DFT results

Within PET-OMat-S (machine-learned potential), Cd2Sc2InGaO8 (C2/m) (-3% biaxial strain in the (010) plane, other dimensions held) is found to have a strain energy of 24.94 meV per atom and a mean in-plane normal stress in the tension-positive convention of -10.55 GPa.
Within PET-MAD-S 1.6+D3(BJ) (machine-learned potential), Cu₂InGaTe₄ (I4̄, #82) is found to have a volume of 28 Å3/atom.